Simulation summary

Compound & Case & Functional & Remark & Energy of the transition state less that on the clean surface, both relative to the gas [eV] \\
\hline
N$_2$H$_4$* decomposition to NH$_2$NH* and H* on the (10$\bar{1}$5) face of ruthenium carrying 1.8 acetylacetonate groups per square nanometer & 1.69 nm² cell, acac: acetylacetonate & optB88-vdW//rev-vdW-DF2 & the same calculation in rev-vdW-DF2 missed its lab check on clean surfaces' barriers; the clean surface's cell may differ in width & -0.22 \\
reaction Si$_3$H$_8$(a) + F(a) → SiH$_3$SiH$_2$SiH$_2$(a) + HF(a) on Si-terminated (111) C54-TiSi$_2$ precovered to 13.2 F per nm² & surface cell area 1.36 nm² & RPBE//rev-vdW-DF2 & the layer has a lower arrangement that the search missed; the barrier may be too high, as the path starts above the reactants' lowest state; the surface itself rearranges; the layer rearranges into a lower form than its reference; the search may have missed a lower arrangement of the layer; may include a further rebuilding of the surface; the layer is metastable; it binds differently on the clean surface & 0.56 \\
the reaction Pt(CH3)3(Cp)* → Pt(CH2)(CH3)2(Cp)* + H* on Si-terminated PtSi(011) (axes b < a < c) precovered with 3.8 N(CH3)2 per nm² & 1.58 nm² cell & rev-vdW-DF2 & this method missed its lab check on clean surfaces' barriers; it binds differently on the clean surface & 0.86 \\
reaction H2* → 2 H* on Al-terminated Al3Ta(110) precovered with 3.6 N(CH3)2 per nm² & surface cell area 1.4 nm² & rev-vdW-DF2 & this method missed its lab check on clean surfaces' barriers; the saddle is mainly another motion than the bond's breaking; it binds differently on the clean surface & -0.11 \\
surface reaction Si$_2$H$_6$* → SiH$_3$SiH$_2$* + H* over NiSi(111) (Ni/Si termination) at a Me-amd coverage of 1.9 per nm² & 1.54 nm² cell, Me-amd: N,N'-dimethylacetamidinate & r²SCAN+rVV10//rev-vdW-DF2 & the same calculation in rev-vdW-DF2 missed its lab check on clean surfaces' barriers; the layer rearranges into a higher form than its reference, and a lower one may exist; the search may have missed a lower arrangement of the layer; getting through the layer probably has a higher barrier; it binds differently on the clean surface; the clean surface's cell may differ in width; the clean surface's value is doubtful & 0.23 \\
the reaction SiH3Cl* → SiH2Cl* + H* on Si-terminated NiSi2(111) precovered with 15.6 Ni per nm² & 1.15 nm² cell & rev-vdW-DF2 & this method missed its lab check on clean surfaces' barriers; it binds differently on the clean surface & -1.89 \\
reaction ScCp2Cl* → ScCpCl* + (Cp)* on Al/Sc-terminated Al3Sc(111) precovered with 10.3 Sc per nm² & surface cell area 2.03 nm² & RPBE//rev-vdW-DF2 & the program warned about an electronic state; DFT didn't follow the whole path; it binds differently on the clean surface; the clean surface's value is doubtful & -1.15 \\
H abstraction step Mo(N(CH$_3$)$_2$)4* → Mo(CH$_3$NCH$_2$)(N(CH$_3$)$_2$)3* + H* on molybdenum(110) at a CO precoverage of 9.1 nm⁻² & surface cell area 1.75 nm² & rev-vdW-DF2 & this method missed its lab check on clean surfaces' barriers; it binds differently on the clean surface & 1.10 \\